A C atom (bonded to 3 C and Ru; one of 2 alike) of intact adsorbed tricarbonyl(2,3-dimethylbutadiene)ruthenium on clean Mo(110) surface (0.89 nm⁻² coverage) was studied in r2SCAN ΔSCF on r2SCAN+rVV10 geometries (remark: not checked against measurements; at best metastable, as a reacted form is lower), where its initial-state part of the C 1s shift (relative to C bonded to 3 C and Ru in gaseous Ru(dmbd)(CO)3, after adding the adsorbate-free surface's work function) equals 0.48 eV. A C atom (in C4F5; bonded to 2 F and C; 3.4 Å above the adsorbate-free surface's top heavy atom) of reacted hexafluorobutadiene (split into C4F5 (on Si) and F (on Si)) on hydrogen-passivated Si(100)-2×1 surface with a single H on every dimer atom (0.85 nm⁻² coverage) was studied in r2SCAN ΔSCF on r2SCAN+rVV10 geometries (remark: not checked against measurements; other products may be lower), where its C 1s chemical shift in the initial-state approximation, referenced to carbon bonded to 2 F and one C in the free C4F6 molecule equals -0.73 eV. Within r2SCAN ΔSCF, a carbon-on-oxygen substitution paired with a germanium-on-gallium substitution in beta-Ga2O3 [#12] (charge -1, on the O site with 4 Ga at 1.87 to 2.07 Å and the Ga site with 4 O at 1.84 to 1.87 Å, atom: C with 1 Ge at 1.82 Å and 3 Ga at 1.95 to 1.98 Å, part of the defect) (remark: such values missed their lab check) is found to have an initial-state C 1s binding-energy shift with respect to the C interstitial with charge +4 of -9.95 eV. A C atom (bonded to H, 2 C and Hf; one of 5 alike) of intact adsorbed HfCp2Me2 on clean Ru(0001) surface (0.99 nm⁻² coverage) was studied in r2SCAN ΔSCF on r2SCAN+rVV10 geometries (remark: not checked against measurements; at best metastable, as a reacted form is lower), where its initial-state part of the C 1s shift (relative to C bonded to H, 2 C and Hf in gaseous HfCp2Me2, after adding the adsorbate-free surface's work function) equals 1.54 eV. Within r2SCAN ΔSCF on r2SCAN+rVV10 geometries, a C atom (in C4F5; bonded to 2 C and F) of reacted hexafluorobutadiene (split into C4F5 (on Hf and O) and F (on Hf)) on bare (-111) surface of monoclinic HfO2 (0.76 nm⁻² coverage) (remark: not checked against measurements; other products may be lower) is found to have an initial-state part of the C 1s shift (relative to C bonded to 2 C and F in gaseous C4F6) of 0.48 eV. Within r2SCAN ΔSCF on r2SCAN+rVV10 geometries, a C atom (bonded to 3 H and C; one of 4 alike) of intact adsorbed SiH3(NiPr2) on clean Cu(111) surface (1.14 nm⁻² coverage) (remark: not checked against measurements; at best metastable, as a reacted form is lower) is found to have a C 1s BE shift due to initial-state effects (reference: C attached to 3 H and one other C in an isolated SiH3(NiPr2) molecule, after addition of the work function of the surface without adsorbate) of 1.00 eV. A C atom (bonded to 3 H and C) of intact adsorbed acetic acid on bare, unpassivated (110) NiAl (1.08 nm⁻² coverage) was studied in r2SCAN ΔSCF on r2SCAN+rVV10 geometries (remark: not checked against measurements; at best metastable, as a reacted form is lower), where its C 1s BE shift due to initial-state effects (reference: C attached to 3 H and one other C in an isolated AcOH molecule, after addition of the work function of the surface without adsorbate) equals 1.41 eV. Within r2SCAN ΔSCF on r2SCAN+rVV10 geometries, a C atom (in C3H7ClSi; bonded to 2 H and 2 C) of reacted Si(nPr)Cl3 (split into C3H7ClSi (on Co) and 2 × Cl (on Co)) on bare Co(0001) (coverage 1.19 per nm²) (remark: not checked against measurements; other products may be lower) is found to have an initial-state part of the C 1s shift (relative to C bonded to 2 H and 2 C in gaseous Si(nPr)Cl3, after adding the adsorbate-free surface's work function) of 0.27 eV.